Simulation summary

aluminium orthovanadate (P-1, no. 2) was studied in r²SCAN+U, where its volume equals 11.8 Å³/atom.
Within r²SCAN+rVV10, Cd1 Ra1 S4 Si1 (Ama2, no. 40) is found to have a density of 4.36 g/cm³, an energy above competing phases of 1 meV/atom and a cohesive energy of 4.21 eV/atom.
Within DFT-HSE06, Al1 As1 Ga1 P1 (R3m, no. 160) is found to have a calculated least direct gap of 2.07 eV, a calculated band gap with spin-orbit coupling of 1.98 eV, a density of 3.88 g/cm³ and an energy above competing phases of 34 meV/atom.
Within DFT-r2SCAN, Mg3Al4N6 (P-3m1) is found to have a bulk modulus of 161 GPa.
Within DFT-r2SCAN, the (100) surface of SrCaTi2Pd4Sb4 (I-4) is found to have a surface energy of 0.87 J/m2.
Cd2 Li1 (P6_222, no. 180) was studied in DFT-r2SCAN, where its calculated band gap equals 0.00 eV.
Within DFT-r2SCAN, Ga1 Ge1 Y1 (Cmcm, no. 63) is found to have a shear modulus of 45 GPa and a Young's modulus of 114 GPa.
Within r²SCAN+rVV10, Al2 Cd1 N4 Si1 (Pnma, no. 62) is found to have a density of 4.60 g/cm³, an energy above competing phases of 50 meV/atom and a cohesive energy of 5.29 eV/atom.
ScTaOs2 (Fm-3m) was studied in DFT-r2SCAN, where its density equals 15.68 g/cm³, its energy above competing phases equals -92 meV/atom, its cohesive energy equals 7.66 eV/atom and its states at Fermi level equals 0.09 per eV per atom.
Al1 Li1 P2 S6(0001) surface (P-31c, no. 163) was studied in r²SCAN+rVV10, where its ionization energy equals 6.76 eV.
Within DFT-r2SCAN, N3 Zr4 (I4/mmm, no. 139) is found to have a shear modulus of 86 GPa and a Young's modulus of 228 GPa.
Within DFT-r2SCAN, the (10-11) face of kotulskite (palladium monotelluride) (P6_3/mmc, no. 194) is found to have a surface energy of 0.41 J/m2.